Simulation summary

1. Sc4PtNi2Sn in R-3m: HSE06 E_form -0.76 eV atom⁻¹
2. Ta4Ga3Al in No. 25: r²SCAN+SOC E_form -0.27 eV atom⁻¹
3. Rh3Au in No. 221: PBEsol E_form 0.20 eV atom⁻¹
4. BaLi2Si in No. 194: r2SCAN E_form -0.31 eV atom⁻¹
5. FeSe in No. 194: RPA@PBEsol (remark: doubtful: it includes the strain energy of another functional's geometry) E_form -0.13 eV atom⁻¹ [observed: formation enthalpy -75 kJ/mol (NiAs type, 298 K)]
6. Ca2Cr2N3 in No. 12: PBEsol E_form -0.93 eV atom⁻¹
7. Cs2SiH6 in Fm-3m: MS2 E_form -0.31 eV atom⁻¹
8. Si13C in No. 44: HSE06 (remark: doubtful: it includes the strain energy of another functional's geometry) E_form 0.10 eV atom⁻¹
9. RbNaMoF6 in No. 149: r2SCAN E_form -2.90 eV atom⁻¹
10. Ta5C3Sb2 in No. 166: r2SCAN E_form -0.40 eV atom⁻¹
11. HgPbF6 in No. 148: r2SCAN (remark: doubtful) E_form -1.90 eV atom⁻¹
12. ZrTi2N in No. 65: RPA@r²SCAN (remark: doubtful: it includes the strain energy of another functional's geometry) E_form -1.00 eV atom⁻¹